## Pbca-HfO₂ (antipolar orthorhombic polymorph), film constrained in plane to the (001) net of the polar phase, biaxially strained by +1%, in its own energetically favored orientation
DFT (LDA) results
remark: not checked against measurements
min(a_pc, b_pc, c_pc): 4.913 Å
intermediate pseudocubic lattice parameter: 5.027 Å
long-axis lattice parameter of the pseudocubic cell: 5.234 Å

## monoclinic P21/c Hf₀.₅Zr₀.₅O₂, +3% biaxial strain relative to the polar phase's (001) plane, lowest-energy orientation for this phase, one Hf₁₆Zr₁₆O₆₄ SQS cell
DFT-r2SCAN results
remark: not checked against measurements
min(a_pc, b_pc, c_pc): 5.108 Å
intermediate pseudocubic lattice parameter: 5.202 Å
long-axis lattice parameter of the pseudocubic cell: 5.425 Å